With r2SCAN+rVV10, we obtain for a Mo atom (in MoO2; bonded to 2 O, and to 4 Mo of the surface) of the adsorbed product of the step MoO2Cl* → MoO2* + Cl* (earlier: MoO2Cl2 dissociates at its bond to Cl) on clean Mo(110) surface (coverage 0.89 per nm²) (remark: the product may have lower forms) a distance from Mo to its nearest bonded O neighbour of 1.93 Å, a maximum Mo–O bond length of 2.03 Å, a shortest bond length Mo-Mo (to the surface) of 2.50 Å, a longest bond length Mo-Mo (to the surface) of 3.26 Å and a vertical offset Δz from the highest non-H atom of the pre-adsorption surface of 1.9 Å.